Formula	System	Method	Remark	Adsorbate–surface Cl–Ni bond length [Å]	Shortest Cl(adsorbate)–Al(surface) bond length [Å]	d_max(Cl–Al_surf) [Å]	Height h above the top non-H atom of the adsorbate-free slab [Å]
clean NiAl(110)	Cl atom (bonded to Ni and 2 Al of the surface) of reacted PCl3 (split into P (on Al and Ni) and 3 × Cl (on Al and Ni)), coverage 1.08 per nm²	r2SCAN+rVV10	other products may be lower	2.42	2.45	2.46	1.8